Simulation summary

Within r²SCAN+rVV10, the etch step (*O)ZrF3 + H2O(g) → *OH + ZrF3(OH)(g) (H2O breaking the last Zr-O back bond; once the site has reacted with 2 HF; Zr in place of the reacting Si atom; the site also has a dative bond to *OH) on α-cristobalite SiO2(101) at a single-silanol coverage of 4.9 groups/nm² (1.63 nm² cell) (remark: this method missed its lab check on barriers; in some methods the barrier is that of a needless saddle; the saddle may be that of another motion) is found to have a transition-state energy (relative to the separated reactants) of 0.56 eV, a reverse barrier (from the adsorbed state) of 1.53 eV and an overall barrier (largest rise from any state to a later one, desorption included) of 2.40 eV.
The reaction PCl3(g) → PCl2* + Cl* (dissociative adsorption; the two halves go to facing atoms of two dimer rows) at whichever two nearby dimer atoms give the lowest path (bare Ge and bare Ge) on bare germanium (001) wafer surface, 2×1 reconstructed (2.56 nm² cell) was studied in r²SCAN+rVV10 (remark: this method missed its lab check on barriers; no saddle was found; the barrier from the intact adsorbed state is unknown), where its activation barrier (from the start of the path) equals 0.00 eV.
the reaction MoHCp(CO)3* → MoCp(CO)3* + H* on Mo(110) precovered with 1.7 (Cp) per nm² (1.75 nm² cell) was studied in optB88-vdW//rev-vdW-DF2 (remark: the same calculation in rev-vdW-DF2 missed its lab check on clean surfaces' barriers; the clean surface's value is doubtful), where its energy of the transition state less that on the clean surface, both relative to the gas equals -0.20 eV.
H2O* on CO-precovered Ir(111), 7.8 CO nm⁻² (1.03 nm² cell) was studied in RPBE//rev-vdW-DF2 (remark: the same calculation in rev-vdW-DF2 missed its lab check on clean surfaces), where its adsorption energy (negative if bound) equals 0.37 eV.
Within rev-vdW-DF2, NiCl2 adsorbed on Al/Ni-terminated NiAl(110) precovered with 5.3 C2H5 per nm² (0.94 nm² cell) (remark: the layer rearranges into a lower form than its reference) is found to have a net Bader charge on the adsorbate of -1.33 e, a work function change on adsorption of 0.00 eV and a highest harmonic wavenumber of the adsorbate of 383 cm-1.
Within HSE06, Ta on Hf's site next to Y on Hf's site in HfO2 (Pca21) (charge -1, spin 1/2, about C1 symmetry, nucleus: Hf with 7 O at 2.04 to 2.23 Å, 3.45 Å from the atom with the most spin) (remark: hardly checked against measurements for such a metal; the electron may be partly the host's own; the isotropic part lacks core polarization) is found to have an isotropic ¹⁷⁷Hf hyperfine coupling a of 15.4 MHz and an axial ¹⁷⁷Hf hyperfine coupling b (A∥ = a + 2b) of -0.33 MHz.
An ordered monolayer of the carboxylic acid C3H6O2 (R-COOH → RCOO* + H*, R = ethyl, H* on a surface anion) on rutile SnO2, clean (110) surface (4.66 molecules per nm², 2 per cell) was studied in optB88-vdW on rev-vdW-DF2 geometries (remark: not checked against measurements; sensitive to the slab's thickness; not every molecule is bonded to the surface; protons moved, so the layer isn't quite the equation's product), where its reaction energy per molecule (from the uncoated surface and the gas, negative if favourable) equals -2.08 eV.
Within r2SCAN, Cu3Sn (Pmmn, No. 59) (D0a structure, axes b < c < a, in tension along [100], other stresses relaxed) is found to have a true tensile stress (at 1% tensile strain) of 1.13 GPa, a true tensile stress (at 2.5% tensile strain) of 2.43 GPa, a true tensile stress (at 5% tensile strain) of 4.24 GPa, a true tensile stress (at 7.5% tensile strain) of 5.19 GPa, a true tensile stress (at 8.8% tensile strain) of 5.70 GPa and a true tensile stress (at 10% tensile strain) of 5.92 GPa.
Within LAK on r²SCAN geometries, a Zn atom (bonded to 4 O at 1.93 to 2.11 Å) in amorphous Ga-Zn-O with Ga:Zn = 2:1 (defect-free, quenched sample 3) (remark: such values missed their lab check; a learned potential made the glass) is found to have a quadrupole coupling C_Q of ⁶⁷Zn of 50.6 MHz.
Co in an interstitial position in alpha-Al2O3 (R-3c, No. 167) (charge +2, spin 3/2, about Ci symmetry, nucleus: O with 4 Al at 1.90 to 2.08 Å and 1 Co at 1.99 Å, 1.99 Å from the atom with the most spin, mean of 4 alike) was studied in DD-PBE0 on HSE06 geometries, where its isotropic ¹⁷O hyperfine coupling a equals -14.6 MHz, its axial ¹⁷O hyperfine coupling b (A∥ = a + 2b) equals -3.81 MHz, its quadrupole coupling eQVzz/h of ¹⁷O equals 1.94 MHz and its net spin on the atom (in its Voronoi cell) equals 0.058 electrons.
A Ga atom (bonded to 4 O; to 5 O without the defect; 2.42 Å from the defect) at an O vacancy holding two H (charge 0; as two H on metals; the missing O was bonded to 3 Ga; nearest metals Ga at 1.6 Å, Ga at 2.1 Å, Ga at 2.4 Å, In at 3.3 Å and Ga at 3.4 Å) in amorphous In-Ga oxide (In:Ga = 1:1) was studied in r2SCAN (remark: such values missed their lab check; a learned potential made the glass; includes a lasting rearrangement of the glass), where its quadrupole coupling C_Q of ⁷¹Ga equals 18.1 MHz and its field-gradient asymmetry η equals 0.72.
A C atom (bonded to O and W; C-O 1.21 Å, C-W 1.95 Å; one of 2 alike) of intact adsorbed W(CO)6 on pristine AlN (10-10) facet (coverage 1.08 per nm²) was studied in r²SCAN on r²SCAN+rVV10 geometries (remark: at best metastable, as a reacted form is lower; a bond of the surface opens; less sure, as electrons probably drifted into a level that the hole pulls down), where its Bader charge of C (with the core hole, counting its charge) equals 0.04 e and its adsorbate's gain of Bader electrons with the core hole (which overstates the charge transfer) equals 0.31.
Within r²SCAN+rVV10, the band of the skeletal bend at C bonded to two C, O and Ru (mixed with the rock of CH3 bonded to C; the 2nd highest in wavenumber of 4 such; one mode per cell) at the reacting site after the step Cu(acac)2 → Cu(acac)* + acac* on bare Ru(0001) (1.0 nm² cell) (remark: not checked against measurements; the product may have lower forms) is found to have an infrared intensity (per cell, field normal to the surface) of 1.8 km/mol.
initially clean MgO(100) with 8.5 nm⁻² O exchanged for S (1.41 nm² cell) was studied in r²SCAN+rVV10 (remark: a rebuilt layer, which a real surface needn't reach; from a provisional projection), where its mean S-Mg ICOHP (added S bonded to 5 Mg, with at least one of those over 0.6 Å above it) equals -1.33 eV and its mean S-Mg bond order ICOBI (added S bonded to 5 Mg, with at least one of those over 0.6 Å above it) equals 0.18.
Within transition-state theory with Eckart tunneling on PBE0-D3(BJ)//ωB97X-D3(BJ), the vapor-phase ligand metathesis of WO2Cl2 with SiH2Cl2 giving WH(O)2Cl and SiHCl3 (remark: not checked against measurements) is found to have a log10 of the rate constant in cm³ molecule⁻¹ s⁻¹ (100 °C, high-pressure limit) of -28.5, a log10 of the rate constant in cm³ molecule⁻¹ s⁻¹ (200 °C, high-pressure limit) of -25.7, a log10 of the rate constant in cm³ molecule⁻¹ s⁻¹ (300 °C, high-pressure limit) of -23.8 and a log10 of the rate constant in cm³ molecule⁻¹ s⁻¹ (400 °C, high-pressure limit) of -22.5.
Within HSE06 on r²SCAN+rVV10 geometries, an unsupported (001) nanosheet comprising 6 cationic layers of orthorhombic Pca21-ZrO2 (polar axis c, 1×2 cell, with 1 × (OH⁻ added on the positive face and H⁺ added on the negative face) per 53 Å² cell) (remark: not checked against measurements; includes the effect of the field from its faces' net charge; rough, as the bare film leaves this phase) is found to have an energy change from the bare film (per pair of charges put on the faces, taking up H2O, negative if favorable) of 0.399 eV.